monoclinic tungsten diphosphide, Se_P defect (8-fold site), 1/24 substitution | PBEsol | DOS within ~0.4 eV of E_F 0.308 states/eV per atom
In2GaP2Bi (P3m1), Se_P defect (next to 1 Ga and 3 In), -1% biaxial strain in the (0001) plane (indexed on the ordered cell), 12.5% Se doping | LDA | DOS within ~0.4 eV of E_F 0.186 states/eV per atom
TiAl4 (Immm), H_i^{0} defect, 35-atom supercell | PBE | DOS within ~0.4 eV of E_F 0.624 states/eV per atom
Pt2CuAl (P4/mmm), Sn_Al defect, with 25% tin | PBEsol | DOS within ~0.4 eV of E_F 0.239 states/eV per atom